Calculated properties

Calculations on AuCl4In in C2/m, monoclinic with PBE+D3(BJ) yield a volume per atom of 25.7 Å^3/atom.
With DFT-PBEsol, we obtain for Co3CuNi in R3m, rhombohedral (uniaxial strain ε = +0.8% along [0001]) a volume per atom of 10.6 Å^3/atom.
With GFN1-xTB (tight binding), we obtain for GeSi in P-6m2, hexagonal (uniaxial strain ε = +1.6% along [11-20]) a lowest zone-centre optic mode frequency (negative when imaginary) of 47.90 cm^-1.
With DFT-PBE, we obtain for B8N7P in Cm, monoclinic (uniaxial strain ε = -0.8% along [100]) a volume per atom of 6.6 Å^3/atom.